pseudomorphic Ag on Ta(100) by rev-vdW-DF2 (remark: the same calculation in r2SCAN+rVV10 missed its lab check on wetting) => energy change per atom on transferring metal from its unstrained bulk to monolayer 1 (negative when it wets) -0.51 eV, ΔE per atom for adding monolayer 2 from unstrained bulk metal -0.16 eV, ΔE per atom for adding monolayer 3 from unstrained bulk metal 0.06 eV, γ(1 ML/substrate) − γ(bare substrate), with μ_metal = E_bulk -0.75 J/m2, −E_ads per atom for the first monolayer, relative to free atoms (positive = bound) 3.27 eV, subsurface burial energy of the first monolayer, per atom (negative if burial is favored) 2.26 eV
amorphous HfO2 with 6.7 OH per nm², reaction O-H* + HfCp(NMe2)3 → O-Hf(C5H5)(NMe2)2* + HNMe2 (HfCp(NMe2)3 = (cyclopentadienyl)tris(dimethylamido)hafnium) at a full inhibitor layer of benzenethiol (bound by PhSH + OH* → C6H5S* + H2O; 4.2 per nm²), less one molecule per cell,, 1.19 nm² cell, gas at 10 Pa by transition-state theory on optB88-vdW//r2SCAN+rVV10 (remark: not checked against measurements; a surface atom is drawn up, over an unknown barrier; from a constrained structure, not a true saddle; one patch of a glass that a learned potential made; the true top may be higher; with estimated vibrations) => log10 of the net rate per site in s⁻¹ at 150 °C, for this reaction in the absence of competing ones -5.0, log10 of the net rate per site in s⁻¹ at 250 °C, for this reaction in the absence of competing ones -5.4, log10 of the net rate per site in s⁻¹ at 350 °C, for this reaction in the absence of competing ones -5.7